First-principles data

With DFT (PBE), we obtain for a P_Al^× center in ordered Ga0.5Al0.5P (R3m, rhombohedral) (vs. pure elements, 28 atoms/cell) a formation energy of 3.10 eV. Calculations on a V_Ga^× center (site 1 of 3) in ordered Ga0.5Al0.5N (Cm, monoclinic) (vs. pure elements, 24 atoms/cell) with DFT (PBEsol) yield a formation energy of 7.62 eV. Calculations on a V_O^× center (site 2 of 3) in ordered Ge0.25Si0.75O2 (Cmmm, orthorhombic) (vs. pure elements, 24 atoms/cell) with MACE-MPA-0 (machine-learned potential) yield a formation energy of 5.81 eV. Calculations on a neutral Ta vacancy in TaWSi2C4 (P3m1) (32-atom cell, from the pure elements) with DFT (PBEsol) (remark: doubtful: it includes the strain energy of another functional's geometry) yield a formation energy of 4.13 eV. Calculations on a V_N^× center (site 8 of 16) in Si2GeN4 (P1, triclinic) (vs. pure elements, 28 atoms/cell) with DFT (PBE) yield a formation energy of 4.15 eV. Calculations on a W_Se^× center (site 2 of 4) in WSSe (P3m1, trigonal) (vs. pure elements, 36 atoms/cell) with PET-OMat-S (machine-learned potential) (remark: doubtful: it includes the strain energy of another functional's geometry) yield a formation energy of 5.01 eV. Calculations on a V_Zr^× center in ZrWN2 (P-6m2, hexagonal) (vs. pure elements, 32 atoms/cell) with DFT (r2SCAN) (remark: doubtful: it includes the strain energy of another functional's geometry) yield a formation energy of 2.44 eV. With DFT (PBE), we obtain for a neutral Hf vacancy in a sheet of Hf2ZrS4Te2 (36-atom cell, from the pure elements) (remark: doubtful: it includes the strain energy of another functional's geometry) a formation energy of 5.83 eV. With PET-OMat-S (machine-learned potential), we obtain for a neutral Mn vacancy in MnFePtNi (P4mm) (32-atom cell, from the pure elements) a formation energy of 1.32 eV. Calculations on a N_C^× center in Nb3CN2 (P-6m2, hexagonal) (vs. pure elements, 24 atoms/cell) with rev-vdW-DF2 (remark: doubtful: it includes the strain energy of another functional's geometry) yield a formation energy of -2.17 eV. With SevenNet-l3i5 (machine-learned potential), we obtain for a Mo_Cr^× center in WMo2CrN4 (P-3m1, trigonal) (vs. pure elements, 32 atoms/cell) a formation energy of 0.66 eV. Calculations on a V_Ti^× center (site 2 of 5) in ordered TiSi0.75Ge0.25 (P2/m, monoclinic) (vs. pure elements, 32 atoms/cell) with rev-vdW-DF2 (remark: doubtful: it includes the strain energy of another functional's geometry) yield a formation energy of 1.49 eV. Calculations on a C_i^× center in Hf3ZrTi2N6 (P2/m, monoclinic) (vs. pure elements, 24 atoms/cell) with PET-OMAD-S (machine-learned potential) yield a formation energy of 4.36 eV. Calculations on a V_Ca^× center in fluorite calcium fluoride (24-atom simulation cell, Ca-rich chemical potentials) with revPBE yield a formation energy of 13.44 eV. With AM05, we obtain for a V_Al^× center (4-fold site) in Al3S4 (Fd-3m, cubic) (56-atom simulation cell, Al-rich chemical potentials) (remark: doubtful) a formation energy of -2.43 eV. Calculations on a neutral Sr vacancy in LiSr3SbO6 (R-3c) (44-atom cell, from the pure elements) with PET-OMat-S (machine-learned potential) yield a formation energy of 7.78 eV.